Simulation summary

Within PBEsol on HSE06 geometries, a C dopant on a N site neighboring a N-site vacancy in boron nitride (BN) [F-43m] (charge +1, spin 1/2, about Cs symmetry, nucleus: B with 4 N at 1.55 to 1.60 Å, 2.41 Å from the atom with the most spin, mean of 2 alike) is found to have an a_iso(¹¹B) of 5.16 MHz, a ¹¹B anisotropic hyperfine constant b (A∥ = a + 2b) of 0.84 MHz, a C_Q(¹¹B) of 0.61 MHz and a N↑ − N↓ in the atom's Voronoi cell of 0.007 electrons.